DFT results

LAK on r²SCAN geometries predicts that a Zn atom (neighbours O at 1.81, 1.89 and 2.01 Å; nearest metal Zn at 2.70 Å; 2.38 Å from the defect) at an O vacancy (charge +2; the missing O was bonded to 4 Zn; nearest metals Zn at 2.4 Å, Zn at 2.8 Å, Zn at 3.0 Å, Zn at 3.1 Å and Ga at 3.6 Å) in amorphous InGaZnO_x (In/Ga/Zn molar ratio 1/3/6) (remark: such values missed their lab check; a learned potential made the glass; includes a lasting rearrangement of the glass) has a ⁶⁷Zn quadrupole coupling constant (C_Q) of 52.8 MHz and an EFG tensor asymmetry of 0.69. DFT-r2SCAN predicts that a Zn atom (bonded to 4 O at 1.94 to 2.05 Å) in amorphous ternary oxide containing indium and zinc in a mole ratio of 1 to 2 (sample 4, generated by quenching, no defect introduced) (remark: such values missed their lab check; a learned potential made the glass) has a ⁶⁷Zn quadrupole coupling constant (C_Q) of 13.2 MHz and an EFG tensor asymmetry of 0.66. HSE06 on r²SCAN geometries gives a Zn atom (bonded to 3 O; 2.42 Å from the defect) at interstitial H (charge -1; as a hydroxyl; nearest metals Zn at 2.3 Å, Zn at 2.3 Å, Zn at 2.4 Å, Zn at 2.4 Å and Zn at 2.5 Å) in amorphous ternary oxide containing gallium and zinc in a mole ratio of 1 to 5 (remark: such values missed their lab check; a learned potential made the glass; it may ionize in a larger cell; metals trap two of the electrons, and in HSE06 such forms are almost never as stable as charge +1; includes a lasting rearrangement of the glass) a ⁶⁷Zn quadrupole coupling constant (C_Q) of -24.6 MHz. HSE06 on r²SCAN geometries predicts that a Zn atom (bonded to 4 O; 3.51 Å from the defect) at interstitial H (charge -1; as H on metal; nearest metals Ga at 1.6 Å, Zn at 2.2 Å, Ga at 2.5 Å, Zn at 2.9 Å and Zn at 3.0 Å) in amorphous ternary oxide containing gallium and zinc in a mole ratio of 1 to 1 (remark: such values missed their lab check; a learned potential made the glass; usually not the lowest form at this charge) has a ⁶⁷Zn quadrupole coupling constant (C_Q) of -31.3 MHz. LAK on r²SCAN geometries gives a Zn atom (bonded to 4 O; 3.54 Å from the defect) at an O vacancy (charge 0; the missing O was bonded to 1 In and 3 Zn; nearest metals Zn at 1.7 Å, Zn at 1.9 Å, Zn at 2.0 Å, In at 2.6 Å and Zn at 3.1 Å) in amorphous ternary oxide containing indium and zinc in a mole ratio of 1 to 5 (remark: such values missed their lab check; a learned potential made the glass; it may ionize in a larger cell) a ⁶⁷Zn quadrupole coupling constant (C_Q) of 24.1 MHz. DFT-r2SCAN predicts that a Zn atom (bonded to 3 O and 1 H; to 4 O without the defect; 1.73 Å from the defect) at an O vacancy with one H 2.1 Å away (charge +1; as H on metal; the missing O was bonded to 3 Ga; the metals nearest to the vacant site are Ga at 1.9 Å, Ga at 2.2 Å, Ga at 2.4 Å, Zn at 2.6 Å and Zn at 2.7 Å) in amorphous ternary oxide containing gallium and zinc in a mole ratio of 1 to 2 (remark: such values missed their lab check; a learned potential made the glass) has a ⁶⁷Zn quadrupole coupling constant (C_Q) of 20.3 MHz and an EFG tensor asymmetry of 0.73. DFT-r2SCAN predicts that a Zn atom (bonded to 5 O; to 4 O without the defect; 2.22 Å from the defect) at interstitial H (charge -1; as a hydroxyl; nearest metals Zn at 2.2 Å, In at 2.4 Å, In at 2.6 Å, Zn at 2.7 Å and Zn at 2.8 Å) in amorphous InGaZnO_x (In/Ga/Zn molar ratio 2/1/3) (remark: such values missed their lab check; a learned potential made the glass; it may ionize in a larger cell; metals trap two of the electrons, and in HSE06 such forms are almost never as stable as charge +1) has a ⁶⁷Zn quadrupole coupling constant (C_Q) of -15.9 MHz and an EFG tensor asymmetry of 0.66. DFT-r2SCAN predicts that a Zn atom (bonded to 4 O; 3.78 Å from the defect) at an O vacancy holding one H (charge +1; as H on metal; the missing O was bonded to 2 In, 1 Ga and 1 Zn; nearest metals Zn at 2.0 Å, In at 2.2 Å, In at 2.3 Å, Ga at 2.5 Å and In at 3.3 Å) in amorphous InGaZnO_x (In/Ga/Zn molar ratio 1/2/1) (remark: such values missed their lab check; a learned potential made the glass) has a ⁶⁷Zn quadrupole coupling constant (C_Q) of 15.3 MHz and an EFG tensor asymmetry of 0.88. LAK on r²SCAN geometries gives a Zn atom (bonded to 4 O; 3.34 Å from the defect) at interstitial H (charge -1; as a hydroxyl; nearest metals In at 2.4 Å, In at 2.6 Å, Zn at 2.6 Å, Zn at 2.8 Å and Ga at 2.9 Å) in InGaZnO4 quenched into the amorphous state at 270 K ps⁻¹ (remark: such values missed their lab check; a learned potential made the glass; it may ionize in a larger cell; metals trap two of the electrons, and in HSE06 such forms are almost never as stable as charge +1; includes a lasting rearrangement of the glass) a ⁶⁷Zn quadrupole coupling constant (C_Q) of -24.1 MHz. LAK on r²SCAN geometries gives a Zn atom (bonded to 4 O; 3.41 Å from the defect) at an O vacancy (charge +2; the missing O was bonded to 2 In, 1 Ga and 1 Zn; nearest metals In at 1.9 Å, Ga at 2.0 Å, In at 2.6 Å, In at 2.9 Å and Zn at 3.2 Å) in amorphous InGaZnO_x (In/Ga/Zn molar ratio 3/1/2) (remark: such values missed their lab check; a learned potential made the glass; includes a lasting rearrangement of the glass) a ⁶⁷Zn quadrupole coupling constant (C_Q) of -24.4 MHz. DFT-r2SCAN predicts that a Zn atom (bonded to 5 O at 2.01 to 2.19 Å) in amorphous InGaZnO_x (In/Ga/Zn molar ratio 5/1/6) (sample 5, generated by quenching, no defect introduced) (remark: such values missed their lab check; a learned potential made the glass) has a ⁶⁷Zn quadrupole coupling constant (C_Q) of 6.9 MHz and an EFG tensor asymmetry of 0.43. DFT-r2SCAN gives a Zn atom (neighbours O at 2.01, 2.06, 2.10 and 2.25 Å; H at 1.63 Å; nearest metal Zn at 3.14 Å; 1.63 Å from the defect) at an O vacancy with one H 2.1 Å away (charge -1; as H on metal; the missing O was bonded to 2 In and 2 Zn; the metals nearest to the vacant site are Zn at 1.7 Å, In at 2.0 Å, Zn at 2.3 Å, In at 2.6 Å and Zn at 2.6 Å) in amorphous ternary oxide containing indium and zinc in a mole ratio of 1 to 3 (remark: such values missed their lab check; a learned potential made the glass; it may ionize in a larger cell; metals trap two of the electrons, and in HSE06 such forms are almost never as stable as charge +1) a ⁶⁷Zn quadrupole coupling constant (C_Q) of -24.3 MHz and an EFG tensor asymmetry of 0.46. DFT-r2SCAN predicts that a Zn atom (bonded to 5 O; 2.55 Å from the defect) at interstitial H (charge -1; as a hydroxyl; nearest metals Zn at 2.4 Å, Ga at 2.4 Å, Ga at 2.4 Å, Zn at 2.5 Å and Ga at 2.6 Å) in amorphous ternary oxide containing gallium and zinc in a mole ratio of 2 to 1 (remark: such values missed their lab check; a learned potential made the glass; metals trap two of the electrons; includes a lasting rearrangement of the glass) has a ⁶⁷Zn quadrupole coupling constant (C_Q) of 10.2 MHz and an EFG tensor asymmetry of 0.76. HSE06 on r²SCAN geometries gives a Zn atom (bonded to 5 O at 1.98 to 2.17 Å) in amorphous ternary oxide containing indium and zinc in a mole ratio of 1 to 1 (sample 6, generated by quenching, no defect introduced) (remark: such values missed their lab check; a learned potential made the glass) a ⁶⁷Zn quadrupole coupling constant (C_Q) of 21.6 MHz. HSE06 on r²SCAN geometries predicts that a Zn atom (bonded to 4 O; 3.94 Å from the defect) at an O vacancy holding one H (charge +1; as H on metal; the missing O was bonded to 2 In and 1 Zn; nearest metals Zn at 1.8 Å, In at 2.1 Å, In at 2.6 Å, In at 3.7 Å and Zn at 3.8 Å) in amorphous ternary oxide containing indium and zinc in a mole ratio of 2 to 1 (remark: such values missed their lab check; a learned potential made the glass; includes a lasting rearrangement of the glass) has a ⁶⁷Zn quadrupole coupling constant (C_Q) of 33.8 MHz. HSE06 on r²SCAN geometries predicts that a Zn atom (bonded to 3 O; to 4 O without the defect; 1.68 Å from the defect) at an O vacancy with one H 3.5 Å away (charge -1; as H on metal; the missing O was bonded to 1 In, 1 Ga and 1 Zn; the metals nearest to the vacant site are Zn at 1.7 Å, In at 1.9 Å, In at 2.4 Å, Zn at 3.3 Å and In at 3.4 Å) in amorphous InGaZnO_x (In/Ga/Zn molar ratio 2/1/2) (remark: such values missed their lab check; a learned potential made the glass; it may ionize in a larger cell; metals trap two of the electrons, and in HSE06 such forms are almost never as stable as charge +1) has a ⁶⁷Zn quadrupole coupling constant (C_Q) of -21.3 MHz.